{"compound": "cristobalite-like germanium(IV) selenide", "space_group": "I-42d, #122", "method": "r²SCAN+rVV10", "volume per atom [A^3/atom]": 27}